DFT results

crystal & space group & theory & field gradient Vzz (In) [×10²¹ V/m²] & field gradient's asymmetry (In) & quadrupole coupling size (In) [MHz] & highest NQR line (In) [MHz] \\
\hline
Tl3CaIn3I8 & R-3m & r2SCAN+rVV10 & 1.31 & 0.45 & 24.5 & 4.01 \\